Compound & Space group & Method & Remark & E_f [eV atom⁻¹] & observed \\
\hline
HgMnS₂ & No. 8 & RPBE & doubtful: it includes the strain energy of another functional's geometry & -0.52 & - \\
VTi3Si3Ge & Pm & DFT-PBEsol & - & -0.68 & - \\
SiO₂ & No. 82 & PBE+D3(BJ) & - & -2.65 & SiO2 (α-quartz, P3121): formation enthalpy = -911 kJ/mol (298 K) \\
MgHg₂Zn₃Se₆ & No. 157 & DFT (LDA) & - & -0.57 & - \\
CaPrMnO4 & Aem2 & PBE+U & - & -3.00 & - \\
Zr₂SeTe₃ & No. 156 & PET-OMAD-S (machine-learned potential) & doubtful: it includes the strain energy of another functional's geometry & -0.90 & - \\
Ca2ZrHfO6 & P4mm & MACE-MPA-0 (machine-learned potential) & - & -3.37 & - \\
Cd₄SeTe₃ & No. 121 & DFT-PBEsol & - & -0.42 & - \\
Hf₃MoN₂ & No. 38 & DFT-r2SCAN & doubtful: it includes the strain energy of another functional's geometry & -1.16 & - \\
ZnMgBr₂I₂ & No. 25 & MACE-MPA-0+D3(BJ) (machine-learned potential) & - & -1.24 & - \\
PbMoO₅ & No. 38 & DFT (LDA) & doubtful: it includes the strain energy of another functional's geometry & -1.67 & - \\
Bi₃SbSe₆ & No. 160 & PBE+D3(BJ) & - & -0.37 & - \\